Compound & Symmetry & Functional & Remark & Result \\
\hline
cubic MgV7O8 & Fm-3m & r²SCAN & - & maximum local moment m_max 2.14 μB; saturation magnetisation μ_0M_s 0.00 T; lowest energy among non-FM spin configurations, referenced to FM -392 meV per magnetic atom \\
hexagonal SrHgSn & P6_3mc & GGA-PBEsol & - & magnetization M 0.0 μ_B/atom \\
cubic NaNiF3 & Pm-3m & PBE+U & - & ΔHf -2.5 eV atom⁻¹ \\
orthorhombic Ca4NiO5 & Immm & r2SCAN+U & - & density 3.86 g/cm3; formation energy with respect to competing phases 70 meV/atom \\
monoclinic CaP2N4 & P2_1 & G0W0 with the Bethe-Salpeter equation (from r2SCAN) & estimated for the indirect exciton, with the direct one at 5.97 eV & calculated optical energy gap from BSE on top of G0W0 5.88 eV \\
cubic K4I3Br & Pm-3m & r2SCAN+rVV10 & - & ΔHf -1.8 eV atom⁻¹ \\
hexagonal ScMgTl (11-20) & P6_3/mmc & r²SCAN & - & E_vac − EF 3.9 eV \\
MgMn2N2 & C2/m & r2SCAN+rVV10 & - & cell volume per atom 10 Å³ per atom \\